First-principles data

LAK on r²SCAN geometries predicts that an In atom (bonded to 6 O; 3.85 Å from the defect) at an O vacancy holding one H (charge -1; as H on metal; the missing O was bonded to 2 In and 1 Ga; nearest metals Ga at 1.5 Å, In at 1.8 Å, In at 2.3 Å, Zn at 3.1 Å and Zn at 3.2 Å) in a-InGaZnO4 obtained at a quenching rate of 3 K ps⁻¹ (remark: such values missed their lab check, which had only other elements; a learned potential made the glass; it may ionize in a larger cell; metals trap two of the electrons, and in HSE06 such forms are almost never as stable as charge +1) has a ¹¹⁵In NMR quadrupolar coupling parameter C_Q of -193 MHz. HSE06 on r²SCAN geometries gives an In atom (bonded to 6 O; to 5 O without the defect; 2.92 Å from the defect) at interstitial H (charge -1; as a hydroxyl; nearest metals Zn at 2.5 Å, In at 2.6 Å, In at 2.8 Å, In at 2.9 Å and In at 2.9 Å) in amorphous ternary oxide containing indium and zinc in a mole ratio of 5 to 1 (remark: such values missed their lab check, which had only other elements; a learned potential made the glass; it may ionize in a larger cell; metals trap two of the electrons, and in HSE06 such forms are almost never as stable as charge +1; includes a lasting rearrangement of the glass) a ¹¹⁵In NMR quadrupolar coupling parameter C_Q of -202 MHz. DFT (r2SCAN) predicts that an In atom (bonded to 5 O at 2.12 to 2.16 Å) (the higher in coupling of 2 such) in amorphous 4:2:3 indium-gallium-zinc oxide (pristine, quenched model 6) (remark: such values missed their lab check, which had only other elements; a learned potential made the glass) has a ¹¹⁵In NMR quadrupolar coupling parameter C_Q of 252 MHz and a ηQ of 0.26. DFT (r2SCAN) gives an In atom (bonded to 6 O; 3.62 Å from the defect) at interstitial H (charge +1; as a hydroxyl; nearest metals Zn at 2.3 Å, Zn at 2.6 Å, In at 2.6 Å, In at 2.6 Å and Ga at 2.8 Å) in amorphous 5:1:3 indium-gallium-zinc oxide (remark: such values missed their lab check, which had only other elements; a learned potential made the glass) a ¹¹⁵In NMR quadrupolar coupling parameter C_Q of 160 MHz and a ηQ of 0.40.